First-principles data

| crystal | symmetry | system | method | density of states within about 0.4 eV of the Fermi energy [states/eV per atom] |
|---|---|---|---|---|
| cubic ordered Ba0.5Sr0.5Mg2 | F-43m, cubic | - | vdW-DF-cx | 0.813 |
| cubic V6PtGa | Pm-3, cubic | Sn replacing Ga (Sn_Ga), 1 in every 4 substituted | HSE06 | 0.692 |
| tetragonal La2Zn5Al3 | P-4m2, tetragonal | neutral Al monovacancy (VAl) (4-fold site), 40-atom simulation cell | LDA | 0.504 |
| SrAl | Cmcm | Cd substituting for Al (4-fold site), 1 in 16 | PBEsol | 0.724 |
| monoclinic Sn6AsTe3S2 | C2/m, monoclinic | - | PBEsol | 0.331 |
| monoclinic Sr2IrCd2 | C2/m, monoclinic | - | HSE12s | 0.431 |
| tetragonal Ba4ZnIn2 | I4/mmm, tetragonal | Mg replacing Zn (MgZn), 1 in every 4 substituted | r2SCAN | 0.899 |
| trigonal PtAuGa2 | P-3m1, trigonal | neutral H in an interstitial position (H_i), 36-atom simulation cell | r2SCAN | 0.330 |